Simulation summary

B13Ge2 [R-3m]; AM05; density of states within about 0.4 eV of the Fermi level 0.135 states/eV per atom